Simulation summary

Calculations on an isolated neutral He–Re atom pair (lowest state identified, spin-unrestricted SCF) with scalar-relativistic r2SCAN yield a net number of unpaired spins (0.35 Å apart) of 3, a net number of unpaired spins (0.4 Å apart) of 3, a net number of unpaired spins (0.45 Å apart) of 3, a net number of unpaired spins (0.5 Å apart) of 1, a net number of unpaired spins (0.6 Å apart) of 1 and a net number of unpaired spins (0.7 Å apart) of 1.